Calculated properties

Crystal, Space group, Functional, Result
Na₂GeSe₃, P2₁/c, r2SCAN+rVV10, mh* along the lightest direction 0.38 m0; hole effective mass in the heaviest direction 3.57 m0; depth of the highest opposite-spin valence state below the valence band maximum 0.00 eV; energy separation to the next band at the valence band maximum 0.31 eV
gallium sesquisulfide, Cmc2₁, r2SCAN+rVV10, mh* along the lightest direction 0.60 m0; depth of the highest opposite-spin valence state below the valence band maximum 0.00 eV; energy separation to the next band at the valence band maximum 0.15 eV
MgNi₄O₈, R3̄m, r2SCAN+U+rVV10, mh* along the lightest direction 1.79 m0; hole effective mass in the heaviest direction 8.00 m0; depth of the highest opposite-spin valence state below the valence band maximum 0.00 eV; energy separation to the next band at the valence band maximum 0.43 eV
boron nitride, R3m, r2SCAN+rVV10, mh* along the lightest direction 0.82 m0; hole effective mass in the heaviest direction 1.25 m0; depth of the highest opposite-spin valence state below the valence band maximum 0.00 eV; energy separation to the next band at the valence band maximum 0.00 eV
orthorhombic silicon disulfide, Ibam, r2SCAN+rVV10, mh* along the lightest direction 1.19 m0; hole effective mass in the heaviest direction 7.90 m0; depth of the highest opposite-spin valence state below the valence band maximum 0.00 eV; energy separation to the next band at the valence band maximum 0.98 eV
NaAlS₂, R3̄m, r2SCAN+rVV10, mh* along the lightest direction 0.80 m0; hole effective mass in the heaviest direction 11.62 m0; depth of the highest opposite-spin valence state below the valence band maximum 0.00 eV; energy separation to the next band at the valence band maximum 0.48 eV